First-principles data

Crystal, Symmetry, System, Method, Result
piemontite (Ca2MnAl2Si3O12(OH)), -, "(100) surface plane, terminated by Ca over O, O and O", r2SCAN+U, change in distance of the outermost Ca atoms from the slab midplane on relaxation -0.60 Å
K3Ho(PO4)2, P21/m, "(001) surface, ending in O over K", r²SCAN, change in distance of the outermost O atoms from the slab midplane on relaxation 0.13 Å
Sc3ZnAl3Ge2, P-62m, "(10-10) surface, ending in Sc over Ge", r²SCAN, change in distance of the outermost Sc atoms from the slab midplane on relaxation -0.12 Å
Ag3PdF8(0001), "R-3m, rhombohedral", terminated by 3 F over F, r²SCAN, change in distance of the outermost F atoms from the slab midplane on relaxation -0.08 Å